Calculated properties

According to r2SCAN+rVV10, K2CdO2 in Pbcn has a computed band gap of 1.8 eV.
According to HSE06, TaReO6 in R3 has a computed least direct gap of 2.73 eV.
At the r2SCAN level, CoNi7Si16H in I4mm (nonmagnetic calculation) shows a computed band gap of 0.0 eV.
At the r2SCAN+rVV10 level, the (10-14) surface of smithsonite (zinc carbonate) shows a semilocal ionisation energy of 7.33 eV and a semilocal electron affinity of 2.93 eV.
At the r2SCAN level, LuIn3O6 in P1 shows a formation energy of -2.3 eV/atom.
At the r2SCAN level, Fe8Al2Si in C2/m shows a shear modulus of 55 GPa and a Young's modulus of 147 GPa.
According to r2SCAN, α-zinc phosphide (101) in P4_2/nmc has an ionization energy of 4.6 eV.
At the r2SCAN level, CoRh4Ge2 in P4/mmm (remark: the magnetic order is undecided) shows a net magnetic moment of 0.0 μB/atom.
At the r2SCAN level, ZrTa8Ni18 in I4/mmm shows a root-mean-square Fermi velocity of 4.28 10⁵ m/s, a plasma frequency along a of 3.87 eV, a plasma frequency along b of 3.87 eV and a plasma frequency along c of 3.53 eV.
At the HSE06 level, GdIn6GaSe20 in P2 shows a computed band gap of 1.9 eV.
According to PBEsol, the (10-10) surface of niccolite (nickel arsenide) (nonmagnetic calculation) has a work function of 4.9 eV.
At the PBEsol level, K4LiIrSn9 in I4mm shows a volume of 35 Å³/atom.
According to r2SCAN0, LiSr15(O2)16 in C2 (remark: the magnetic order is undecided) has a net magnetic moment of 0.0 μB/atom.
At the r2SCAN level, MgSc2SnO6 (11-20) in R-3 shows a surface energy of 1.3 J/m2.
According to r2SCAN, CaPaSb2 in R-3m has a mean energy of a set of vacancies of 2.64 eV.
According to r2SCAN, Ca4IrIn in F-43m has a density of 4.45 g/cm³, a cohesive energy of 3.36 eV/atom and a states at Fermi level of 0.56 per eV per atom.